DFT results

- OH-functionalized amorphous SiO₂ (4.1 groups/nm²), reaction O-H* + O-InEt2* → (O)2InEt* + C2H6 (later ligand exchange; following O-H* + InEt3 → O-InEt2* + C2H6; the grafted In is bonded to one O and one OH of the surface), 1.45 nm² cell: transition-state theory on r2SCAN+rVV10 (remark: this method missed its lab check on barriers; one patch of a glass that a learned potential made) log10 of the rate constant of crossing the barrier in s⁻¹ (100 °C) -2.6, log10 of the rate constant of crossing the barrier in s⁻¹ (200 °C) 0.8, log10 of the rate constant of crossing the barrier in s⁻¹ (300 °C) 2.9, log10 of the rate constant of crossing the barrier in s⁻¹ (400 °C) 4.5
- hydroxylated (001)-oriented monoclinic HfO₂ surface with 7.6 × 10¹⁴ bridging OH/cm², band of the bend of OH bonded to two Hf (mixed with the Hf-O stretch of OH bonded to two Hf; the 3rd highest in wavenumber of 3 such; one mode per cell) at the reacting site after the step O-H* + O-MoO2Cl* → (O)2MoO2* + HCl (earlier: MoO2Cl2 binds at O-H and loses Cl as HCl), 1.1 nm² cell: DFT-PBEsol (remark: such values missed their lab check in r2SCAN+rVV10; the product may have lower forms; less sure, as it couples to atoms that were held) harmonic wavenumber 477 cm-1